{"compound": "AlRu5", "space_group": "P-6m2, no. 187", "method": "OFR2", "DOS near E_F (about ±0.2 eV) [states/eV per atom]": 0.735}
{"compound": "Au4AgIn", "space_group": "C2/m", "system": "-0.8% uniaxial strain along [001]", "method": "r2SCAN meta-GGA", "DOS near E_F (about ±0.2 eV) [states/eV per atom]": 0.287, "strain energy [meV per atom]": 0.200, "uniaxial tensile stress (negative in compression) [GPa]": -0.565}